Calculated properties

the P63mc phase of ZnO incorporating 1.2×10²¹ Ti atoms per cm³ in place of 2.78% of its Zn atoms (non-SOC calculation, ordered array of neutral impurities, host at its undoped r2SCAN lattice constants) was studied in LAK on r2SCAN geometries (remark: not checked against measurements), where its rigid-band E_F − E_CBM of the pure host at equal electron concentration equals 1.645 eV and its density of states at the Fermi energy for a rigid-band model of the pristine host with equal electron density equals 3.1e+21 per eV per cm³.
WF6 adsorbed at the bare (100) facet of MgO (undissociated, 0.71 molecules/nm²) was studied in r2SCAN+rVV10 (remark: a bond of the surface opens), where its surface distortion energy equals 1.19 eV, its adsorbate distortion energy equals 2.27 eV, its interaction energy between the deformed adsorbate and the deformed surface equals -5.76 eV and its nonlocal vdW term of the adsorption energy equals -0.37 eV.
Mn-substituted polar orthorhombic ZrO2 with Mn on 6.25% of cation sites and 3.12% of the O sites vacant to compensate it (fully relaxed (zero stress), one Zr30Mn2O62 SQS realization, single ferroelectric domain, Voigt axes 1 ∥ long lattice vector and 3 ∥ P counted from fluorite) was studied in DFT (r2SCAN) (remark: not checked against measurements), where its piezoelectric charge constant d33 equals -1.0 pm/V, its piezoelectric charge constant d31 equals -3.2 pm/V, its piezoelectric charge constant d32 equals -3.4 pm/V, its piezoelectric charge constant d15 equals -3.4 pm/V, its piezoelectric charge constant d24 equals 8.4 pm/V and its d33,f with in-plane substrate clamping, along c equals -3.04 pm/V.
AlN (wurtzite), Zn content 25% and Ge content 25% of cation sites (no applied stress, one SQS realization with cell contents Al24Zn12Ge12N48, uniformly poled (one domain)) was studied in DFT (r2SCAN) (remark: not checked against measurements), where its piezoelectric stress constant e33 equals 0.90 C m⁻², its piezoelectric stress constant e31 equals -0.43 C m⁻², its piezoelectric stress constant e15 equals -0.29 C m⁻² and its effective piezoelectric stress coefficient e31,f of a clamped film equals -0.66 C m⁻².
Within DFT (LDA), CaTiO3 (perovskite, 8 f.u. cell, 1 Ta in place of Ti, 1 N in place of O) (lowest-energy config. found, stress σ = 0, s.g. P1) (remark: not checked against measurements) is found to have a computed E_g of 1.80 eV.
atomic nitrogen incorporated interstitially just below the Al-terminated (001) facet of θ-CuAl2 (most stable subsurface site at depths of 2.15 to 5 Å, 1.4 N per nm²) was studied in r2SCAN+rVV10 on rescaled rev-vdW-DF2 geometries (remark: the same calculation in rev-vdW-DF2 missed its lab check on pure metals), where its solution energy of nitrogen with respect to gaseous NH3 less 3/2 H2 (exothermic negative) equals -0.11 eV and its relative energy vs. surface N equals 0.50 eV.
the conversion of adsorbed N2H4 to 2 NH2 adsorbates on acac/Ru(0001) at a surface ligand density of 2.5 nm⁻² (1.59 nm² cell, acac: acetylacetonate) was studied in r2SCAN+rVV10//rev-vdW-DF2 (remark: the same calculation in rev-vdW-DF2 missed its lab check on clean surfaces' barriers), where its reaction barrier measured from the adsorbed reactant equals 0.77 eV and its reverse activation energy relative to the separately adsorbed products equals 2.18 eV.
Within RPBE//rev-vdW-DF2, splitting of adsorbed cyclo[CH(SiI)CHCHCHCH] into adsorbed Cp and adsorbed SiI on the Ni/Si-terminated (111) facet of NiSi (remark: the barrier may be too low, as DFT didn't follow the whole path) is found to have a reaction barrier measured from the adsorbed reactant of 0.38 eV.
Within PBEsol ΔSCF on r2SCAN+rVV10 geometries, a surface Al atom (bonded to 6 Ru and 3 Al, and to O of the adsorbate; 0.1 Å above the adsorbate-free surface's top heavy atom) beside reacted Si(OEt)4 (split into C6H15O3Si (on Al and Ru) and C2H5O (on Al and Ru)) on bare RuAl(110) (coverage 1.00 per nm²) (remark: its lab check passed, but had no case like this; its calibration, in a metal, may not carry over; other products may be lower) is found to have an Al 2p3/2 binding energy (referenced to the Fermi level, calibrated to one measured line) of 72.21 eV.
gaseous [VBr4]2 was studied in PBE0-D3(BJ) (remark: a ground state's spin is unsure), where its coordination bond length V-Br, central atom to ligand equals 2.273 angstrom, its intrinsic atomic orbital (IAO) charge of the central V atom equals 1.03 e, its Bader charge of the central V atom equals 1.70 e and its central atom–central atom distance equals 4.999 angstrom.
the dissociation of adsorbed CCHCHCHCC into adsorbed CCCHCHCC and H on the Al/Ni-terminated NiAl(110) surface was studied in optB88-vdW//rev-vdW-DF2 (remark: the same calculation in rev-vdW-DF2 missed its lab check), where its reaction barrier measured from the adsorbed reactant equals 1.12 eV.
the gas-phase addition reaction Rh[MeC(NMe)2](CO) + HCl → RhH[MeC(NMe)2]Cl(CO) (Me-amd: N,N'-dimethylacetamidinate) was studied in ωB97X-D3(BJ), where its Rh Hirshfeld charge (product) equals 0.40 e.
Within HISS, a Ge dangling bond with three Ge back-bonds in the near-interface region of Ge(001) covered by GeO2 (0.8 angstroms inside the germanium from interface 1) (remark: one site in one model; one charge is only metastable; the same calculation in HSE06 failed its lab check on Si and SiC) is found to have an E_t − E_v (+1/0), Ge of -0.30 eV.
Within hybrid DFT (HSE06), the Cl_O defect in an MIM stack of orthorhombic Hf0.5Zr0.5O2 between W(001) electrodes (distance to the outermost electrode plane 2.3 Å, interface 1, neighbours: 2 Hf, 1 W, sheet density 7.5×10¹³ cm⁻²) (remark: one site in one model; includes a wider rearrangement of the stack; only its sign was checked against measurements) is found to have a shift in electron barrier height (positive if the EWF increases) of 0.19 eV.
Within hybrid DFT (HSE06), near-interface oxygen vacancy in a-Al2O3/a-InGaZn4O7 (3.9 Å deep in the a-Al2O3 layer measured from interface 2, bonded to 4 Al) (remark: one site in one model) is found to have a net magnetic moment (spin only) in charge state +1 of 1 Bohr magnetons, a shortest Al···Al separation across the vacancy, charge state +1 of 2.79 angstrom and a largest Hirshfeld atomic magnetic moment, on Al, in charge state +1 of 0.27 Bohr magnetons.
Within ωB97M-V//ωB97X-D3(BJ), the unimolecular decomposition of the free Si(SiH3)F3 cation to F + Si(SiH3)F2⁺ (remark: not checked against measurements) is found to have a reaction energy for dissociation at 0 K of 3.55 eV.
A Cl atom (bonded to 3 Co of the surface) of reacted HCl (split into Cl (on Co) and H (on Co)) on bare Co(0001) (coverage 1.19 per nm²) was studied in r2SCAN ΔSCF on r2SCAN+rVV10 geometries (remark: other products may be lower), where its Cl 2p3/2 binding energy (referenced to the Fermi level, calibrated to one measured line) equals 198.68 eV.
Within HSE06 ΔSCF on r2SCAN+rVV10 geometries, a C atom (in C8H13HfO; bonded to 3 H and O) of the adsorbed product of the step O-H* + Hf(MeCp)2Me(OMe) → O-Hf(MeCp)Me(OMe)* + MeCpH on silanol-terminated SiO2 (α-cristobalite, (101) face) with 4.9 single ≡Si–OH sites per nm² (adsorbed at an areal density of 0.61/nm²) (remark: its lab check passed, but had no case like this; the product may have lower forms) is found to have a binding energy E_b of the carbon 1s level with respect to the vacuum level of the surface without adsorbates (calibrated to one measured line) of 291.93 eV.
Within HSE06 at r2SCAN's lattice, a H_i center in 2H-aluminium nitride (-1 charge state, C_3v configuration) is found to have an average H–Al bond length over 3 bonds to the defect H of 1.755 angstrom.
N occupying the oxygen site in amorphous 1:1:2 In-Ga-Zn oxide (where the host O had bonds of 1.90, 2.08, 2.09 and 2.25 Å to Ga, Zn, In and Zn, respectively) was studied in DD-PBE0 (remark: a learned potential made the glass; not checked against measurements, and a related check on crystals missed; one site in one model), where its reaction energy ΔE for V_O (charge 0) + ½N2 → filled site (charge -1) with E_F at the conduction band minimum (negative if favourable) equals -0.39 eV and its reaction energy ΔE for V_O (charge +2) + ½N2 → filled site (charge -1) with E_F at the conduction band minimum (negative if favourable) equals -1.42 eV.
Sr-substituted polar orthorhombic HfO2 with Sr on 3.12% of cation sites and 1.56% of the O sites vacant to compensate it (film orientation (001), -3% biaxial strain, Hf31SrO63 simulation cell, one quasi-random structure) was studied in DFT-PBEsol (remark: not checked against measurements), where its computed E_g (counting any defect levels) equals 3.76 eV.
a Ti vacancy in a stack of monoclinic HfO2(010) between TiN(001) electrodes (4.2 angstrom beneath interface no. 1 within the electrode, bonding partners 6 N, 9.4×10¹³ per square centimetre) was studied in DFT (r2SCAN) (remark: one site in one model), where its minimum N–N separation across the vacancy equals 2.97 angstrom.
Within DFT (r2SCAN), an O atom (neighbours Zn at 1.94 Å (which has 4 O), Zn at 1.97 Å (4 O), Zn at 2.00 Å (4 O), In at 2.21 Å (4 O); 2.72 Å from the defect) at an O vacancy (charge +1; the missing O was bonded to 2 In and 2 Zn; nearest metals In at 1.8 Å, Zn at 2.3 Å, In at 2.6 Å, Zn at 3.2 Å and Zn at 3.3 Å) in amorphous oxide of In and Zn in the atomic ratio 1:3 (remark: not checked against measurements; a learned potential made the glass; it may ionize in a larger cell; this form is never the stable one in HSE06) is found to have an A_iso(¹⁷O) of -58.8 MHz, a smallest-magnitude principal value of the ¹⁷O hyperfine tensor of -47.8 MHz, an intermediate-magnitude ¹⁷O A-tensor principal component of -48.1 MHz and a ¹⁷O hyperfine tensor eigenvalue of greatest magnitude of -80.5 MHz.
atomic O adsorbed on bare θ-TaN(0001), ending in Ta (areal density of adsorbates: 1.12 nm⁻²) was studied in r2SCAN+rVV10 (remark: the surface is metastable, as it has a lower form), where its surface distortion energy equals 0.03 eV, its interaction energy between the deformed adsorbate and the deformed surface equals -8.66 eV, its nonlocal vdW term of the adsorption energy equals -0.11 eV, its ΔE_ZPE on adsorption equals 0.08 eV and its maximum adsorbate vibrational wavenumber (harmonic approximation) equals 554 cm-1.